transition-state theory on r²SCAN+rVV10 gives the reaction Si-H* + MoOCl4 → Si-Cl* + MoHOCl3 on Si(100)-(2×1) surface with one NH₂ and one H per dimer and all NH₂ groups aligned on one side of the row (surface cell area 1.18 nm², p = 10 Pa) (remark: this method missed its lab check on sticking probabilities; an electron probably moves on adsorption; with estimated vibrations) a log10 of the net rate per site in s⁻¹, ignoring competing reactions (150 °C) of 2.2, a log10 of the net rate per site in s⁻¹, ignoring competing reactions (250 °C) of 3.9, a log10 of the net rate per site in s⁻¹, ignoring competing reactions (350 °C) of 3.8 and a log10 of the net rate per site in s⁻¹, ignoring competing reactions (450 °C) of 3.4.